Calculated properties

Formula	Symmetry	Case	Method	Remark	Electron effective mass [electron masses]
RhSc3S6	No. 148	-	r2SCAN meta-GGA	-	0.94
Ca2Ga2O5	No. 69	-	DFT (PBEsol)	-	0.32
ordered Sn0.5Si0.5O2	No. 17	-	r2SCAN+rVV10	-	0.61
GeZrSnO6	No. 8	-	r2SCAN meta-GGA	-	0.44
MgBeHg2S4	I-42m	-	DFT (PBEsol)	-	0.15
ordered Mg0.5Cd0.5O	No. 122	-	MVS	-	0.29
ordered MgS0.25Te0.75	No. 38	-	r2SCAN+D3(BJ)	-	0.28
AgCdI3	No. 12	-	r2SCAN meta-GGA	-	0.25
K3TaSeTe3	R3m	-	revTPSS	-	0.98
Zn3AsCl3	No. 6	-	DFT (PBEsol)	-	0.22
Al3InPAsSb2	No. 38	-	PBEsol+D3(BJ)-ATM	-	0.16
BaMgPO4F	No. 15	-	WC	-	0.44
CsZnP	P63/mmc	-	TASK	-	0.40
KTiF5	No. 71	-	BLYP+U	doubtful	5.55
Ag2Ga2S3Te	No. 5	-	AM05	-	0.11
GaAl2N3	No. 119	biaxially strained by -2% in the (001) plane	DFT-LDA	-	0.38
Ca3Ga3Ge2SbO14	P321	-	DFT (PBEsol)	-	0.38
CsNaSe	No. 187	-	HSE06 hybrid DFT	-	0.28
MgCd2ZnSe4	P-42m	-	GLLB-SC	-	0.14
Ag3TaS3Se	No. 160	-	DFT-LDA	-	0.46
ordered AlAs0.5Sb0.5	No. 115	-	rSCAN	-	0.18
Sr3Sc2Au2O5Se2	No. 139	-	DFT (PBEsol)	-	0.28
Mg2ZnCdSe4	No. 82	-	DFT (PBEsol)	-	0.14
K6H4IBr	No. 12	-	r2SCAN meta-GGA	doubtful	0.60